DFT results

Within MVS, NaAg3HfS4 (P-43m, No. 215) is found to have an electron effective mass m* of 0.39 m₀. Y2Sc2Si2N (I4/mmm) was studied in DFT (PBEsol), where its lowest optical phonon frequency at Γ (imaginary shown as negative) equals 119.1 1/cm, its e-ph resistivity at 300 K (I ∥ ab) equals 72.37 uOhm cm, its phonon-limited resistivity along the c axis at 300 K equals 88.04 uOhm cm, its electron-phonon coupling parameter equals 0.413 and its electron MFP at 300 K equals 2.840 nm. SnGe5S2Te4 (Cm, No. 8) (under uniaxial strain of -1% in the [100] direction) was studied in DFT (r2SCAN) (remark: without LO-TO splitting), where its top zone-centre optical mode equals 222 1/cm. Within DFT (PBEsol), MnGe4 (Im-3m, No. 229) is found to have an electronic DOS in a window of about ±0.4 eV centered on the Fermi energy of 0.609 states/eV per atom, a DOS spin polarization near EF of 5.16 %, a highest Gamma-point phonon wavenumber of the calculated cell of 312.8 1/cm, a largest atomic spin magnetic moment of 2.369 μ_B, a Voigt–Reuss–Hill shear modulus of 36.14 GPa and a VRH Young's modulus of 92.60 GPa. ZrSn2S4Se2 (P3m1) (+3% uniaxial strain along [11-20]) was studied in r²SCAN+D3(BJ) (remark: without LO-TO splitting), where its top zone-centre optical mode equals 342 1/cm. GaAl2P3 (P3m1, No. 156) (under uniaxial strain of +1% in the [0001] direction) was studied in DFT (PBEsol), where its mean atomic volume equals 20 Å³ per atom. CoSn2 (I4/mcm) (-1.2% uniaxial strain along [100]) was studied in TM, where its theoretical band-gap energy equals 0.0 eV. Within SevenNet-l3i5 (machine-learned potential), Sn5Se7 (C2/m, No. 12) is found to have a lowest optical phonon frequency at Γ (imaginary shown as negative) of -43.89 1/cm.